Within r2SCAN meta-GGA, a nearest-neighbor N_{O}–Zn_{Ga} pair in indium gallium zinc oxide (P2/m, no. 10) (ordered mixed crystal) (remark: the host may rearrange around N_O–Zn_Ga(+4); N_O–Zn_Ga(+4) may not be converged; N_O–Zn_Ga(+3) may not be converged) is found to have a (+3/+4) thermodynamic transition level above the valence band edge of -0.31 eV.